{"compound": "reduced-density amorphous SiO₂", "system": "one N2 molecule, lowest-energy interstitial site of one cell, centre 3.19 Å from the nearest pristine host atom, shortest contact with the host N···O 3.18 Å, static configuration", "method": "r²SCAN+rVV10", "remark": "the glass is a bond-switching model", "overall charge on the molecule by Bader partitioning [e]": -0.01, "intramolecular bond length [Å]": 1.113, "greatest distance moved by any atom of the glass [Å]": 0.10, "deformation energy of the glass [eV]": 0.00}
{"compound": "amorphous InGaZnO4 with 6.9 OH per nm²", "system": "O atom (in C5HF6O2; bonded to C, and to Ga of the surface; one of 2 alike) of reacted hexafluoroacetylacetone (enol) (split into C5HF6O2 (on Ga) and H (on O)), coverage 0.86 per nm²", "method": "PBEsol ΔSCF on r²SCAN+rVV10 geometries", "remark": "its lab check passed, but had no case like this; one small patch, and a learned potential made the glass; the surface is metastable, as it has a lower form; other products may be lower", "O 1s BE (vs. E_vac of the adsorbate-free surface, one-point calibration to experiment) [eV]": 537.12, "O 1s CLS relative to the substrate component [eV]": 2.48}